Task: estimate the MACE-MPA-0 (machine-learned potential) result for TaPbO3 (space group Pm-3m).
Answer: formation enthalpy -2.21 eV/atom

Q: What does DFT (PBEsol) give for MgVPBr (space group Pmm2)?
A: The formation enthalpy is -0.30 eV/atom.

Q: What does DFT (PBEsol) give for Li2TaNbO6 (space group R-3) (at 12 GPa)?
A: The calculated energy gap is 2.87 eV.

Task: estimate the hybrid DFT (HSE06) result for GeSi2O6 (space group C2) (ε_biax = +2.4% in the (001) plane, all other strains zero).
Answer: calculated direct band gap 6.845 eV